Compound; Symmetry; Case; Theory; Remark; Result
monoclinic GeHg4Se4Si3; Cm; -; LDA; -; calculated band gap 0.00 eV
orthorhombic AlGaN2; Pmmn; -; HSE06; -; calculated smallest direct gap 3.828 eV
orthorhombic K2Rb2SSe; Pmn2_1; -; HSE12s; -; bulk modulus 19 GPa
tetragonal AgAsS4Zn; I-4; -; r2SCAN; -; hole mass (harmonic mean over directions) 1.108 m_e
Mg2SnS3O; Cm; +5.4% shear strain between [001] and [010]; PET-OMAD-S (machine-learned potential); -; "energy relative to the unstrained cell 3.341 meV/atom; shear stress 0.924 GPa"
YZnP; P-6m2; -; HISS; -; "density of states within about 0.2 eV of the Fermi level 0.088 states/eV per atom; shear modulus (Hill average) 57.88 GPa; Young's modulus (Hill average) 144.6 GPa; elastic constant C11 174.0 GPa; elastic constant C12 71.52 GPa; elastic constant C13 64.23 GPa"
TeO2; Pmc21; -; r2SCAN+D3(BJ); doubtful; lattice constant b 4.399 Å
orthorhombic SnTaV; Imma; on the lattice of TaVAl; LAK; -; density of states within about 0.2 eV of the Fermi level 0.570 states/eV per atom